A surface Ru atom (bonded to H and 9 Ru, and to Si of the adsorbate; 0.1 Å above the adsorbate-free surface's top heavy atom; one of 2 alike) beside reacted SiH2(NMe2)2 (split into C4H13N2Si (on Ru) and H (on Ru)) on clean (0001) surface of ruthenium (0.99 nm⁻² coverage) was studied in RPBE ΔSCF on r2SCAN+rVV10 geometries (remark: its lab check passed, but had no case like this; other products may be lower), where its Ru 3d5/2 core-level binding energy (CLBE, Fermi-level reference, aligned to one measured peak) equals 279.64 eV and its Ru 3d5/2 core-level shift with respect to the substrate line equals -0.36 eV.